Calculations on tetragonal NbFeLaBaO6 (I-4) with r²SCAN yield a spin polarisation near the Fermi level of -99.75 %.